DFT results

crystal  case  theory  remark  relaxed depth of the F that stays below the host's highest atom, negative above it [Å]  number of the slab's original bonds that stay broken between surviving atoms after relaxing  number of bonds formed anew between the slab's remaining atoms, relaxed structure
Si(100)-(2×1), with one F on each dimer atom  one impact of a neutral 5 eV F atom, incident along the normal, aimed at a point 0.1 Å from the highest Si atom, on a line that passes 0.59 Å from F 1.5 Å above the top and 0.10 Å from Si at the top, slab at 0 K  r2SCAN molecular dynamics  not checked against measurements; one trajectory, not a mean  -1.3  1  0.00